Computed values

According to r2SCAN, Si on N's site with added H near the interface of Si3N4 on the polar faces of GaN (distance from interface 1 3.9 Å, within GaN, (0001) Ga-face in contact with Si3N4) (remark: one site in one model; shallow levels aren't counted; includes a wider rearrangement of the stack; its depth differs with its charge) has a most stable defect charge state with the Fermi energy at the valence-band maximum of GaN of 4 e and a stable defect charge state at E_F = E_C of GaN of 0.00 e.